Computed values

tetragonal La₂Ag₂O₂TeSe (P4mm, no. 99) by r²SCAN → maximum thickness-shear electromechanical coupling coefficient k² 0.1 %, largest thin-film piezoelectric coefficient e_31,f 0.06 C/m², maximum piezoelectric energy-harvesting figure of merit (FOM) 0.02 GPa
rhombohedral BiNb₃(PO₄)₆ (R3, no. 146) by r²SCAN → maximum thickness-shear electromechanical coupling coefficient k² 0.3 %, largest thin-film piezoelectric coefficient e_31,f 0.22 C/m², maximum piezoelectric energy-harvesting figure of merit (FOM) 0.45 GPa
monoclinic Mg₃SeS₂ (Cc, no. 9) by r²SCAN → maximum thickness-shear electromechanical coupling coefficient k² 4.3 %, largest thin-film piezoelectric coefficient e_31,f 0.28 C/m², maximum piezoelectric energy-harvesting figure of merit (FOM) 1.4 GPa
hexagonal La₃BeCrS₇ (P6₃, no. 173) by r2SCAN and HSE06 → maximum thickness-shear electromechanical coupling coefficient k² 6.9 %, largest thin-film piezoelectric coefficient e_31,f 0.63 C/m², maximum piezoelectric energy-harvesting figure of merit (FOM) 2.7 GPa
21H-silicon carbide by r²SCAN → maximum thickness-shear electromechanical coupling coefficient k² 0.0 %, largest thin-film piezoelectric coefficient e_31,f 0.02 C/m², maximum piezoelectric energy-harvesting figure of merit (FOM) 0.01 GPa
cadmium silicon phosphide chalcopyrite by r²SCAN → maximum thickness-shear electromechanical coupling coefficient k² 0.5 %, largest thin-film piezoelectric coefficient e_31,f 0.19 C/m², maximum piezoelectric energy-harvesting figure of merit (FOM) 0.3 GPa
monoclinic Ga₄SnSe₇ (Pc, no. 7) by r2SCAN+rVV10 and r2SCAN → maximum thickness-shear electromechanical coupling coefficient k² 0.5 %, largest thin-film piezoelectric coefficient e_31,f 0.24 C/m², maximum piezoelectric energy-harvesting figure of merit (FOM) 0.29 GPa
half-Heusler ScAuSn by r²SCAN → maximum thickness-shear electromechanical coupling coefficient k² 0.5 %, largest thin-film piezoelectric coefficient e_31,f 0.23 C/m², maximum piezoelectric energy-harvesting figure of merit (FOM) 0.3 GPa
trigonal CaBr₂·6H₂O (P321, no. 150) by r2SCAN+rVV10 and r2SCAN → maximum thickness-shear electromechanical coupling coefficient k² 0.1 %, largest thin-film piezoelectric coefficient e_31,f 0.04 C/m², maximum piezoelectric energy-harvesting figure of merit (FOM) 0.04 GPa
CoGaCrO4 (P4122) by r2SCAN+U and HSE06 → maximum thickness-shear electromechanical coupling coefficient k² 0.0 %, largest thin-film piezoelectric coefficient e_31,f 0.00 C/m², maximum piezoelectric energy-harvesting figure of merit (FOM) 0 GPa
langasite-type Sr₃Al₃TaSi₂O₁₄ by r²SCAN → maximum thickness-shear electromechanical coupling coefficient k² 3.9 %, largest thin-film piezoelectric coefficient e_31,f 0.60 C/m², maximum piezoelectric energy-harvesting figure of merit (FOM) 3.9 GPa
Zn3B7O13Cl (R3c) by r²SCAN → maximum thickness-shear electromechanical coupling coefficient k² 1.9 %, largest thin-film piezoelectric coefficient e_31,f 0.49 C/m², maximum piezoelectric energy-harvesting figure of merit (FOM) 3.2 GPa
triclinic BaAg₂SiSeS₃ (P1, no. 1) by r²SCAN → maximum thickness-shear electromechanical coupling coefficient k² 1.4 %, largest thin-film piezoelectric coefficient e_31,f 0.33 C/m², maximum piezoelectric energy-harvesting figure of merit (FOM) 0.85 GPa
tetragonal PdB₂O₄ (I4̄2d, no. 122) by r²SCAN → maximum thickness-shear electromechanical coupling coefficient k² 0.2 %, largest thin-film piezoelectric coefficient e_31,f 0.14 C/m², maximum piezoelectric energy-harvesting figure of merit (FOM) 0.36 GPa
α-quartz silica by r²SCAN → maximum thickness-shear electromechanical coupling coefficient k² 1.9 %, largest thin-film piezoelectric coefficient e_31,f 0.19 C/m², maximum piezoelectric energy-harvesting figure of merit (FOM) 0.9 GPa
monoclinic AuPS₂ (Pm, no. 6) by r2SCAN+rVV10 and r2SCAN → maximum thickness-shear electromechanical coupling coefficient k² 17.9 %, largest thin-film piezoelectric coefficient e_31,f 0.89 C/m², maximum piezoelectric energy-harvesting figure of merit (FOM) 7.2 GPa